First-principles data

We ran DFT (r2SCAN) on a $\mathrm{In_{Au}}$ center in Ba$_{2}$MgAu$_{6}$Si (R$\bar{3}$m, no. 166) (1 out of 18) and found that its lattice constant a is 6.838 Å, its lattice constant c is 18.49 Å, its mean distance from the doped site to its 6 nearest neighbours is 2.935 Å and its change in volume per atom is 1.203 %. We ran HSE12s+SOC on a 2D sheet of CoI$_{3}$ (R$\bar{3}$, no. 148) (1 layer thick) and found that its electron affinity is 4.11 eV. When the (110) surface of CaBi (P4/mmm) (7.9 Å film) is calculated with BEEF-vdW, the surface energy is 0.50 J/m2. When a $\mathrm{Ga_{Sn}}$ center in MgTl$_{2}$SnS$_{4}$ (I$\bar{4}$2m, no. 121) (1 out of 4) is calculated with DFT-PBEsol, the substitution energy is -0.03 eV.